DFT results

At the revPBE+D3(BJ) level, CaAlSiH in P3m1 (-3% biaxial strain in the (0001) plane, other dimensions held) shows a calculated lowest direct bandgap of 1.335 eV.
According to PET-OMat-S (machine-learned potential), In2AlN3 in I-4m2 (+2.4% uniaxial strain along [001]) has a strain energy E_s of 2.865 meV atom⁻¹ and a longitudinal stress in uniaxial tension (+) or compression (−) of 2.792 GPa.
According to r²SCAN, L10 AuCu ((001) in-plane biaxial strain of +0.5%) has a basal-plane ρλ of 7.444 10⁻¹⁶ Ω m² and a ρλ along the c-axis of 8.759 10⁻¹⁶ Ω m².
According to PW91, In1 N3 Sc2 in I4/mmm, #139 has a calculated band gap of 0.54 eV.
According to PBEsol, ScPbSe2 in P4/mmm has a bulk modulus K of 66 GPa.
According to PBEsol, Al1 Li2 Pd1 in F-43m, #216 has a single-crystal elastic constant C44 of 54.48 GPa, a Poisson's ratio (Voigt–Reuss–Hill average) of 0.304, an aggregate compressional wave velocity V_P of 5.182 km s⁻¹, a transverse elastic wave velocity in the polycrystal of 2.749 km s⁻¹ and a Debye temperature (elastic) of 381.9 K.
According to PBE+D2, L12 scandium trialuminide in Pm-3m, #221 (at p = 5 GPa) has a density of states N(E) averaged over approximately E_F ± 0.2 eV of 0.294 states/eV per atom and an average v_F of 7.843 10⁵ m/s.
According to PBEsol, Ga3 Ta1 in I4/mmm, #139 has a room-temperature resistivity of 27.6 μΩ cm.